{"compound": "CH3CCHCCH2* dissociation to CH3CCHCCH* + H* on the CoAl(110) surface exposing both Al and Co", "method": "optB88-vdW//rev-vdW-DF2", "remark": "not checked against measurements", "ΔE_rxn (species adsorbed separately) [eV]": -0.63}
{"compound": "reaction Ru(CH3C(O)CHC(CH2)O)(acac)2* → Ru(acac)2* + CH3C(O)CHC(CH2)O* on Ru(0001) precovered with 15.7 Si per nm²", "system": "1.59 nm² cell, acac: acetylacetonate", "method": "optB88-vdW//rev-vdW-DF2", "remark": "this method puts whole depositions too far uphill; the search may have missed a lower arrangement of the layer", "ΔE_rxn (species adsorbed separately) [eV]": -2.16}
{"compound": "the reaction SiH4* → SiH3* + H* on Mo(110) precovered with 10.7 Si per nm²", "system": "1.12 nm² cell", "method": "rev-vdW-DF2", "remark": "not checked against measurements", "ΔE_rxn (species adsorbed separately) [eV]": -1.01}
{"compound": "H-passivated GaN(0001), except at the reaction site", "system": "reaction In(CH3)3(g) + NH2* → NH(In(CH3)2)* + CH4(g) (exchange with a surface group; the two bonds swap partners) at a surface Ga atom, H adatoms at 0.75 per surface atom, one of them on an adjacent Ga, 1.05 nm² cell", "method": "r2SCAN+rVV10", "remark": "not checked against measurements; the surface rearranged as it relaxed", "E_rxn (separated products vs. separated reactants) [eV]": -0.94, "reaction energy from separated reactants to adsorbed products, before desorption [eV]": -1.25, "E_des (product) [eV]": 0.30}